First-principles data

r²SCAN+DMFT at 600 K with a fixed double counting, paramagnetic run on CoPd2Au6Zn9 in P-31m, double counting: fixed, bands: r2scan, kelvin: 600 finished: DMFT gap in the paramagnetic phase = 0.0 eV, m*/m_band (DMFT) = 1.40, largest persistent on-site moment along one axis in the paramagnetic DMFT solution = 0.60 Bohr magnetons, largest equal-time local moment ⟨m_z²⟩^(1/2) from dynamical mean-field theory (DMFT) = 1.30 Bohr magnetons
PBEsol run on tetragonal SrLaFeTiSiN3 in P4/nmm (remark: the magnetic order is undecided) finished: max. atomic moment = 1.03 Bohr magnetons, saturation magnetization = 0.10 T, abs(P(E_F)) = 14 %, magnetic energy difference ΔE = E_other − E_FM (lowest-energy other order) = 0.0 meV per magnetic atom
r2SCAN run on monoclinic SrLaAl in P2_1/m (remark: the magnetic order is undecided) finished: max. atomic moment = 0.18 Bohr magnetons, saturation magnetization = 0.01 T, abs(P(E_F)) = 13 %
r²SCAN+DMFT at 600 K with a fixed double counting, paramagnetic run on tetragonal Ti2Co2NiCuIn2 in P4/nmm, double counting: fixed, bands: r2scan, kelvin: 600 finished: DMFT gap in the paramagnetic phase = 0.0 eV, largest persistent on-site moment along one axis in the paramagnetic DMFT solution = 0.48 Bohr magnetons, largest equal-time local moment ⟨m_z²⟩^(1/2) from dynamical mean-field theory (DMFT) = 1.59 Bohr magnetons